Formula; Case; Functional; Remark; Core-level O 1s binding-energy shift (relative to its element's mean in the defect-free film) [eV]
amorphous phase of InGaZnO4 (270 K/ps quench); "O atom (neighbours Zn at 1.93 Å (which has 4 O), Zn at 2.04 Å (4 O), Zn at 2.10 Å (3 O), In at 2.14 Å (5 O); 2.95 Å from the defect) at an O vacancy holding two H (charge 0; as two H on metals; the missing O was bonded to 3 Zn; nearest metals Zn at 1.6 Å, Zn at 2.1 Å, Zn at 2.3 Å, Zn at 3.1 Å and In at 3.7 Å)"; LAK ΔSCF on r2SCAN geometries; "not checked against measurements; a learned potential made the glass"; 0.55